Calculated properties

Within r²SCAN, tetragonal Ag2ZnGeSe4 (I-4, no. 82) is found to have a high-frequency dielectric constant ε∞ of 8.37, a lattice contribution to the static dielectric constant of 2.80, a refr. index of 2.89, a birefringence magnitude of 0.004, a normal-incidence reflectance below the band gap of 0.236 and an optical polarizability of 33.7 Å³ per formula unit.